bare amorphous InGaZnO4, surface Ga atom (bonded to 4 O, and to Cl of the adsorbate; 2.1 Å below the adsorbate-free surface's top heavy atom) beside intact adsorbed HfCl4, coverage 0.86 per nm² | HSE06 ΔSCF on r²SCAN+rVV10 geometries (remark: its lab check passed, but had no case like this; one small patch, and a learned potential made the glass; its calibration, in a metal, may not carry over) | Ga 2p3/2 XPS peak position on a binding-energy scale zeroed at the adsorbate-free surface's vacuum level and calibrated with one measured line: 1123.76 eV